DFT results

Cd2Pb2S3Se (Pmm2)
functional: TASK
directional harmonic mean hole mass ⟨1/m_h*⟩⁻¹: 0.839 mₑ

AgInSiS4 (I-4)
functional: GGA-PBEsol
directional harmonic mean hole mass ⟨1/m_h*⟩⁻¹: 1.145 mₑ
polycrystalline shear modulus in the Voigt-Reuss-Hill approximation: 20.87 GPa
VRH Young's modulus: 52.58 GPa
c11: 55.13 GPa
c12: 27.52 GPa

ScSb2S4Br (C2/m)
functional: r2SCAN meta-GGA
directional harmonic mean hole mass ⟨1/m_h*⟩⁻¹: 0.512 mₑ

Hf2TiS5Se (Cm)
functional: r2SCAN meta-GGA
directional harmonic mean hole mass ⟨1/m_h*⟩⁻¹: 0.411 mₑ

H2AsPZrO6 (P3)
functional: r2SCAN+D3(BJ)
directional harmonic mean hole mass ⟨1/m_h*⟩⁻¹: 4.483 mₑ
ω_max(Γ) of the simulation cell: 2553 1/cm
mixing enthalpy with respect to P-3 H2P2ZrO6 and P-3 H2As2ZrO6: 3.087 meV per atom

cerium tin oxide (CeSnO4) (P4/nmm), 2 + 2 superlattice
functional: mTASK
directional harmonic mean hole mass ⟨1/m_h*⟩⁻¹: 1.241 mₑ

potassium sodium calcium hydride (KNa2CaH5) (Immm)
functional: GGA-PBEsol
remark: doubtful
directional harmonic mean hole mass ⟨1/m_h*⟩⁻¹: 1.420 mₑ

TlInSeI6 (I-4)
functional: TM
remark: doubtful
directional harmonic mean hole mass ⟨1/m_h*⟩⁻¹: 0.736 mₑ

MnHfBr6 (R-3)
functional: GGA-PBEsol
directional harmonic mean hole mass ⟨1/m_h*⟩⁻¹: 2.518 mₑ
ω_max(Γ) of the simulation cell: 221.6 1/cm
maximum site-projected spin moment: 4.411 μB

La2In2O2Se3S (Pmc21)
functional: TASK
directional harmonic mean hole mass ⟨1/m_h*⟩⁻¹: 1.281 mₑ

AgCd2GaTe4 (I-42m)
functional: DFT-LDA
remark: doubtful: the gap is so narrow that the bands may be inverted
directional harmonic mean hole mass ⟨1/m_h*⟩⁻¹: 0.085 mₑ

Sc4Al3N7 (R3m)
functional: BEEF-vdW
directional harmonic mean hole mass ⟨1/m_h*⟩⁻¹: 0.455 mₑ

Ag3Al2GaO6 (C2/m)
functional: TASK
remark: doubtful
directional harmonic mean hole mass ⟨1/m_h*⟩⁻¹: 0.948 mₑ

FrBrCl (C2/m)
functional: GGA-PBEsol
remark: doubtful
directional harmonic mean hole mass ⟨1/m_h*⟩⁻¹: 1.312 mₑ

Li2NbPO6 (R-3)
functional: GGA-PBEsol
directional harmonic mean hole mass ⟨1/m_h*⟩⁻¹: 1.993 mₑ
polycrystalline shear modulus in the Voigt-Reuss-Hill approximation: 137.7 GPa
VRH Young's modulus: 329.8 GPa
c11: 359.9 GPa
c12: 62.13 GPa

ZrSi5C6 (R3)
functional: GGA-PBEsol
directional harmonic mean hole mass ⟨1/m_h*⟩⁻¹: 0.981 mₑ
polycrystalline shear modulus in the Voigt-Reuss-Hill approximation: 126.0 GPa
VRH Young's modulus: 312.9 GPa
c11: 390.0 GPa
c12: 154.6 GPa

SbPO5 (P4/nmm)
functional: r2SCAN meta-GGA
remark: doubtful
directional harmonic mean hole mass ⟨1/m_h*⟩⁻¹: 2.204 mₑ

SrCaBi2B2S8 (Cm)
functional: GGA-PBEsol
directional harmonic mean hole mass ⟨1/m_h*⟩⁻¹: 0.599 mₑ
ω_max(Γ) of the simulation cell: 888.5 1/cm

cesium strontium scandium iodide (CsSrScI6) (P312)
functional: r2SCAN meta-GGA
remark: doubtful
directional harmonic mean hole mass ⟨1/m_h*⟩⁻¹: 3.176 mₑ

AlAsO4 (Cmmm)
functional: PBEsol+D3
directional harmonic mean hole mass ⟨1/m_h*⟩⁻¹: 1.240 mₑ

Cs2La2ZnCdTe6 (Amm2)
functional: GGA-PBEsol
directional harmonic mean hole mass ⟨1/m_h*⟩⁻¹: 0.447 mₑ
ω_max(Γ) of the simulation cell: 180.6 1/cm
mixing enthalpy with respect to Cmcm CsLaCdTe3 and Cmcm CsLaZnTe3: 0.506 meV per atom

LiInSeTe (R3m)
functional: SG4
directional harmonic mean hole mass ⟨1/m_h*⟩⁻¹: 0.362 mₑ

Mg2Pb5S4Se3 (R3m)
functional: r2SCAN meta-GGA
directional harmonic mean hole mass ⟨1/m_h*⟩⁻¹: 0.214 mₑ

VGe2I6 (C2/m)
functional: r2SCAN+rVV10
directional harmonic mean hole mass ⟨1/m_h*⟩⁻¹: 1.141 mₑ
maximum site-projected spin moment: 2.783 μB

Rb5AgO2Te (P4/mmm)
functional: AM05
remark: doubtful
directional harmonic mean hole mass ⟨1/m_h*⟩⁻¹: 2.014 mₑ

Sn2PdTeS4Se (P1)
functional: HLE17
directional harmonic mean hole mass ⟨1/m_h*⟩⁻¹: 0.574 mₑ

radium magnesium calcium selenide (Ra2MgCaSe4) (P2/m)
functional: GGA-PBEsol
directional harmonic mean hole mass ⟨1/m_h*⟩⁻¹: 0.335 mₑ
polycrystalline shear modulus in the Voigt-Reuss-Hill approximation: 22.44 GPa
VRH Young's modulus: 57.66 GPa
polycrystalline Poisson's ratio ν (Hill average): 0.285
longitudinal sound velocity v_l (polycrystalline): 3.596 km/s

cesium niobium oxide (CsNbO3) (R3m)
functional: rSCAN
remark: doubtful
directional harmonic mean hole mass ⟨1/m_h*⟩⁻¹: 2.439 mₑ

potassium thallium lithium iodide (KTlLi3I5) (Cm)
functional: GGA-PBEsol
directional harmonic mean hole mass ⟨1/m_h*⟩⁻¹: 1.299 mₑ
polycrystalline shear modulus in the Voigt-Reuss-Hill approximation: 7.01 GPa
VRH Young's modulus: 18.23 GPa
ω_max(Γ) of the simulation cell: 319.8 1/cm
mixing enthalpy with respect to C2/m K2Li3I5 and C2/m Tl2Li3I5: 0.632 meV per atom
polycrystalline Poisson's ratio ν (Hill average): 0.300

Hg2Zn2Se3Te (Cm)
functional: r2SCAN meta-GGA
remark: doubtful: the gap is so narrow that the bands may be inverted
directional harmonic mean hole mass ⟨1/m_h*⟩⁻¹: 0.072 mₑ

BeZn3SeTe3 (Pmm2)
functional: r2SCAN meta-GGA
remark: doubtful
directional harmonic mean hole mass ⟨1/m_h*⟩⁻¹: 0.436 mₑ

Mg2Cd2ZnSe5 (I-4m2)
functional: DFT-LDA
directional harmonic mean hole mass ⟨1/m_h*⟩⁻¹: 0.283 mₑ